Task: estimate the PBEsol result for rutile-type TiO2 ((110) film at +3% biaxial strain, space group Ima2, the ideal rutile cell's axes a ≤ b) (remark: the same calculation in r2SCAN+rVV10 missed its lab check; the cell is polar, so this may be a frozen ferroelectric's response; r2SCAN+rVV10 missed a lab check of how strain shifts anatase's soft mode; undoped rutile TiO2 comes out much too soft).
Answer: a-axis soft-mode frequency 82 cm⁻¹, frequency of the b-polarised soft phonon 82 cm⁻¹, frequency of the c-polarised soft phonon 82 cm⁻¹, a-axis soft-mode contribution normalized to the a-axis ionic dielectric constant 0.40, proportion of the ionic dielectric response along b arising from the soft phonon 0.40 and relative weight of the soft mode in the phonon part of the permittivity (E ∥ c) 0.19